DFT results

F6 Hf1 Sr1 (Cmme)
functional: DD-r²SCANH with spin-orbit coupling
DD-r²SCANH direct–fundamental gap difference E_g,dir − E_g: 0.00 eV